Compound & System & Method & Remark & Result \\
\hline
near-interface oxygen vacancy in a-Al$_2$O$_3$/a-InGaZnO$_4$ & 0.7 Å into the amorphous InGaZnO4 from interface 2, total charge +1, reaction: H in the O vacancy → the vacancy + H on a nearby anion & r2SCAN + harmonic transition-state theory & one path at one site in one model; may include a change elsewhere in the stack; only H's modes are counted; no tunnelling; not checked against measurements & forward-rate isotope ratio, H over D, at T = 125 °C 1.9; forward-rate isotope ratio, H over D, at T = 400 °C 1.6; kinetic isotope effect on the reverse rate constant, k$_H$/k$_D$, at 125 °C 4.7; kinetic isotope effect on the reverse rate constant, k$_H$/k$_D$, at 400 °C 2.6 \\
the gas-phase dissociative ionization e⁻ + InCl2(OH) → InCl2 + OH⁺ + 2 e⁻ & - & ωB97M-V//ωB97X-D3(BJ) & not checked against measurements & E$_{th}$ (thermochemical, 0 K) 16.45 eV \\
substrate-free ZrO$_2$ film 6 cation layers thick, cut parallel to the (110) plane of the tetragonal P42/nmc crystal & 1 adsorbed H$_2$O per face per 26 Å² surface unit cell, indices based on a 3.6 × 3.6 × 5.2 Å unit cell & r2SCAN+rVV10 & not checked against measurements; it may have no barrier to the lower form; sensitive to the arrangement of H; only metastable & bond length averaged over cation layer 1 counting inward from the surface with the higher vacuum level E$_{vac}$ 2.128 Å; bond length averaged over cation layer 2 counting inward from the surface with the higher vacuum level E$_{vac}$ 2.168 Å; bond length averaged over cation layer 3 counting inward from the surface with the higher vacuum level E$_{vac}$ 2.150 Å; bond length averaged over cation layer 4 counting inward from the surface with the higher vacuum level E$_{vac}$ 2.158 Å; bond length averaged over cation layer 5 counting inward from the surface with the higher vacuum level E$_{vac}$ 2.150 Å; bond length averaged over cation layer 6 counting inward from the surface with the higher vacuum level E$_{vac}$ 2.142 Å \\
rutile TiO2 with 1 Ge for Ti in 8 formula units & (110) film clamped to the lattice of SnO2, space group P1, the ideal rutile cell's axes a ≤ b & PBEsol & the same calculation in r2SCAN+rVV10 missed its lab check; for one orientation of the dopants; the cell is polar, so this may be a frozen ferroelectric's response; r2SCAN+rVV10 missed a lab check of how strain shifts anatase's soft mode; undoped rutile TiO2 comes out much too soft & frequency of the soft mode polarized along a 67 cm^-1; ω$_{soft}$ (E ∥ b) 119 cm^-1; polar soft-mode frequency ω$_{SM}$ along c 67 cm^-1; a-axis soft-mode contribution normalized to the a-axis ionic dielectric constant 0.17; relative contribution of the soft mode to the lattice dielectric constant along b 0.18; ratio of the soft-mode dielectric strength to the ionic permittivity along c 0.56 \\
p(2×2) asymmetric-dimer reconstruction of clean Si(100) & surface Si atom (bonded to 3 Si, and to Zr of the adsorbate; 0.1 Å below the adsorbate-free surface's top heavy atom; one of 2 alike) beside intact adsorbed Zr(NMe2)4, at a coverage of 0.85/nm² & HSE06 ΔSCF on r2SCAN+rVV10 geometries & its lab check passed, but had no case like this & BE(Si 2p3/2) relative to E$_{vac}$ of the surface prior to adsorption (single-line experimental calibration) 103.77 eV; Si 2p3/2 binding energy shift relative to the substrate peak -0.52 eV \\
amorphous InGaZnO4 & H atom (neighbours Ga at 1.58 Å (which has 3 O); nearest O at 2.75 and 2.78 Å) at an O vacancy holding one H (charge +1; as H on metal; the missing O was bonded to 1 In and 3 Ga; nearest metals Ga at 2.0 Å, Ga at 2.3 Å, Ga at 2.4 Å, In at 2.5 Å and Ga at 3.7 Å) & LAK on r2SCAN geometries & such values missed their lab check, which had only other elements; a learned potential made the glass & quadrupolar coupling C_Q(²H) 0.080 MHz; quadrupolar asymmetry 0.07 \\
gaseous BeCl2 & name: beryllium dichloride & ωB97M-V//ωB97X-D3(BJ) & - & chlorine 3p content of the orbital vacated by vertical electron removal 100 %; RMS radius of the orbital vacated by vertical ionization 2.1 Å \\
wz-Al$_{0.75}$Sc$_{0.25}$N with a cation-site Ga concentration of 8.33% & (0001) film, in-plane biaxial strain -2%, a single quasi-random Al$_{32}$Sc$_{12}$Ga$_4$N$_{48}$ configuration & r2SCAN & the same calculation in r2SCAN+rVV10 missed its lab check & squared thickness-mode coupling factor k_t² 6.8 % \\